Calculated properties

crystal & system & method & remark & forward intrinsic coercive field (maximum-slope estimate from the switching path) [MV/cm] & E_c (intrinsic, max. path slope, backward) [MV/cm] \\
\hline
polar Pca2₁ phase of HfO2 with 3.12 cat.% Mg and compensating vacancies on 1.56% of O sites & ε = +1% (biaxial), (111) film, Hf31MgO63 SQS supercell, uniform P reversal along the tetragonal-mediated path & r²SCAN+rVV10 & this method missed its lab check; the tetragonal structure is distorted; real films switch at far lower fields & 16.4 & 14.0 \\
wurtzite Al0.67Sc0.33N with La on 16.7% of the cation sites & (0001) film at +3% biaxial strain, one quasi-random Al24Sc16La8N48 cell, uniform polarization reversal through the layered hexagonal structure & r²SCAN & the same calculation in r2SCAN+rVV10 missed its lab check; real films switch at far lower fields & 16.6 & 15.2 \\
wurtzite GaN with La on 16.7% of the cation sites & (0001) film at +2% biaxial strain, one quasi-random Ga40La8N48 cell, uniform polarization reversal through the layered hexagonal structure & GGA-PBEsol & the same calculation in r2SCAN+rVV10 missed its lab check; real films switch at far lower fields & 31.9 & 32.3 \\
wurtzite AlN with Y on 8.33% of the cation sites, with the dopants filling whole columns along c & stress-free, Al44Y4N48 cell, uniform polarization reversal through the layered hexagonal structure & r²SCAN & the same calculation in r2SCAN+rVV10 missed its lab check; real films switch at far lower fields & 34.8 & 34.7 \\